Calculated properties

- Hf0.5Zr0.5O2 (Pbcn, SG 60) with tin at 6.25% of cation sites, coherent with the (001) plane of the polar phase at 0% biaxial strain, in its own most stable orientation, one SQS supercell (Hf15Zr15Sn2O64): r²SCAN+rVV10 (remark: not checked against measurements) computed VBM–CBM gap (counting any defect levels) 4.64 eV
- cubic diamond (carbon), substitutional Ru (Ru(C)), charge -1, spin 1/2, about C3v symmetry, nucleus: C with 3 C at 1.49 to 1.50 Å and 1 Ru at 1.81 Å, 1.81 Å from the atom with the most spin: r²SCAN on HSE06 geometries (remark: in a test radical the isotropic part was over 25% off the all-electron value) isotropic ¹³C hyperfine coupling constant 79.8 MHz, b(¹³C) (where A∥ = a + 2b) 28.3 MHz
- cleavage of the Si–Si bond in the Si cluster model SiF3-Si(OH)3 by aqueous HF2⁻, 3 additional explicit water molecules, 1 M etchant, associative mechanism: LC-ωPBE-D3(BJ)/SMD//B3LYP-D4 (remark: this method missed its lab check) overall free-energy barrier ΔG‡ (25 °C, largest climb from the reactants or any earlier minimum) 81.1 kJ/mol, log10 of the per-bond transition state theory rate in s⁻¹ at 25 °C in 1 M etchant -1.4
- Ti(CH3)Cl3(ads) → TiCl3(ads) + CH3(ads) on mixed-terminated (Si/Ti) Ti5Si3(0001): rev-vdW-DF2 (remark: this method missed its lab check; a stray imaginary mode, so a lower structure may lie near; the program warned about an electronic state; it probably has a faster way to split) apparent activation energy relative to the gas-phase reactant -2.66 eV
- α-cristobalite SiO2(101) with 4.9 single silanols per nm², adsorbed product of the step O-SiH2(NEt2)* + O3 → O-SiH(NEt2)(OOOH)* (earlier: SiH2(NEt2)2 binds at O-H and loses NEt2 as HNEt2), coverage 0.61 per nm²: r²SCAN on r²SCAN+rVV10 geometries (remark: the product may have lower forms) ΔE_vac relative to the adsorbate-free surface -0.45 eV
- 4H-silicon carbide, Mg-on-Si substitution adjacent to a vanadium-on-Si substitution, 4H polytype, charge -2, spin 1/2, on the quasi-cubic site of Si and the quasi-cubic site of Si, about C1 symmetry, nucleus: C with 2 Si at 1.81 to 1.82 Å, 1 V at 1.85 Å and 1 Mg at 2.11 Å, 1.85 Å from the atom with the most spin: PBEsol on HSE06 geometries isotropic ¹³C hyperfine coupling constant -19.1 MHz, b(¹³C) (where A∥ = a + 2b) -3.67 MHz, Voronoi atomic spin population ρ -0.031 electrons
- wurtzite aluminum nitride, Ga-on-Al substitution adjacent to a N-site vacancy (Ga(Al)–V(N)), net magnetization 1 μB (q = 0), 0 μB (q = -1), metastable geometry for q = 0: DD-r²SCAN E(-1/0) - E_VBM 5.12 eV, E_CBM - E(-1/0) 1.53 eV
- Nb2N (space group P-31m), Sc on Nb's site: RPBE on r²SCAN geometries (remark: not checked against measurements) dissolution energy of Sc with elemental bulk Sc and Nb as reference states -0.59 eV
- gas-phase reaction Hf(MeCp)2(CH3)2 + SiF(OH)(OSiH3)2 → Hf(OSiF(OSiH3)2)(MeCp)2(CH3) + CH4, second reactant: a molecular model of a silanol beside a fluoride; surface modeled: silica: PBE0-D3(BJ)//ωB97X-D3(BJ) (remark: not checked against measurements) heat of reaction ΔH at 298 K -213.8 kJ/mol
- nitrogen substituting for oxygen near the interface of amorphous Al2O3 on amorphous InGaZnO4, 2.7 Å from interface 2 in a-InGaZnO4, coordinated by 1 Ga, 2 In and 1 Zn: TASK (remark: one site in one model; a metastable level in HSE06; includes a wider rearrangement of the stack; the same calculation in HSE06 missed its lab check) (+2/+1) charge transition level above the VBM of amorphous InGaZnO4 1.33 eV, (+1/0) charge transition level above the VBM of amorphous InGaZnO4 1.13 eV
- OH-terminated m-ZrO2(-111) (4.5 bridging OH nm⁻²), Ti atom (bonded to 4 N, and to O of the surface) of intact adsorbed Ti(NMe2)4, surface coverage 0.75 nm⁻²: r²SCAN+rVV10 (remark: a bond of the surface opens) minimum Ti–N bond length 1.94 Å, d_max(Ti–N) 2.05 Å, Ti–O bond length to the surface 2.42 Å, height relative to the topmost heavy atom of the surface before adsorption 1.5 Å
- Mo(110), with half a layer of O in threefold hollows (2×1), one impact of a neutral 35 eV Ar atom, incident along the normal, aimed at a point 0.1 Å from the highest atom, which is O, on a line that passes 0.10 Å from O 1.1 Å above the top and 1.65 Å from Mo at the top, slab at 0 K, depths below the host's highest atom, negative above it: r²SCAN molecular dynamics (remark: one trajectory, not a mean) lattice kinetic energy of the slab at time 73.2 fs 14.40 eV, lattice kinetic energy of the slab at time 91.4 fs 13.33 eV, lattice kinetic energy of the slab at time 109.5 fs 8.30 eV, lattice kinetic energy of the slab at time 127.5 fs 8.29 eV, lattice kinetic energy of the slab at time 169.4 fs 11.48 eV, lattice kinetic energy of the slab at time 336.1 fs 7.56 eV
- H⁺ release from [Ce(C4H5O6)(H2O)6]³⁺ to form [Ce(C4H4O6)(H2O)6]²⁺ in aqueous solution, ligand, in any protonation state: L-tartrate: ωB97M-V/SMD//B3LYP-D4 with no outer waters and a literature proton hydration energy (remark: this method missed its lab check; the method's mean absolute error on like measurements is 4.1 log units) −log Ka at 25 °C -5.4, ΔG°_rxn(25 °C) -31.1 kJ/mol
- β-silicon nitride, C-on-Si substitution adjacent to a Mg-on-Si substitution (C(Si)–Mg(Si)), charge -1, spin 1/2, about C1 symmetry, nucleus: Mg with 4 N at 1.94 to 2.02 Å, part of the defect, 3.24 Å from the atom with the most spin: HSE06 ²⁵Mg NQCC 6.54 MHz, EFG asymmetry parameter η 0.29, Voronoi atomic spin population ρ -0.002 electrons, net s-electron spin within the atom's projector augmented-wave sphere -0.001 electrons, p-projected spin magnetization within the atom's PAW sphere -0.001 electrons
- wurtzite GaN with Ca on 8.33% of the cation sites and Sn on 8.33% of the cation sites, stress-free, one quasi-random Ga40Ca4Sn4N48 cell, uniform polarization reversal through the layered hexagonal structure: PBEsol (remark: the same calculation in r2SCAN+rVV10 missed its lab check; real films switch at far lower fields) ideal coercive field from the steepest point of the switching energy profile, forward 34.2 MV/cm, ideal coercive field from the steepest point of the switching energy profile, backward 32.3 MV/cm
- indium gallium oxide (amorphous, 2 In per 1 Ga), O atom (bonded to 4 In at 2.08 to 2.22 Å), sample 6, generated by quenching, no defect introduced: LAK on r²SCAN geometries (remark: such values missed their lab check; a learned potential made the glass; the sign means little, as η is near 1) ¹⁷O quadrupole coupling constant (C_Q) -1.67 MHz